r2SCAN+DMFT at 600 K, paramagnetic gives dehydrated dioptase (CuSiO3) a max. local √⟨m_z²⟩ (DMFT) of 0.93 μB and a DMFT long-time local moment along one axis in the paramagnetic state, maximum over sites of 0.85 μB. PBEsol+DMFT at 600 K, paramagnetic predicts that NiAl3O4(OH)4 [P-1] has a max. local √⟨m_z²⟩ (DMFT) of 1.33 μB, a DMFT long-time local moment along one axis in the paramagnetic state, maximum over sites of 1.00 μB and a DMFT band gap in the paramagnetic phase of 0.3 eV. PBEsol+DMFT at 600 K, paramagnetic predicts that Pb2MnO4 [P-421c] has a max. local √⟨m_z²⟩ (DMFT) of 3.15 μB, a DMFT long-time local moment along one axis in the paramagnetic state, maximum over sites of 2.95 μB and a DMFT band gap in the paramagnetic phase of 2.0 eV. r2SCAN+DMFT at 600 K, paramagnetic predicts that cotunnite-type MnF2 has a max. local √⟨m_z²⟩ (DMFT) of 4.94 μB, a DMFT long-time local moment along one axis in the paramagnetic state, maximum over sites of 4.93 μB and a DMFT band gap in the paramagnetic phase of 6.6 eV. In experiments on MnF2 (rutile, P42/mnm), the band gap is 9.0 eV.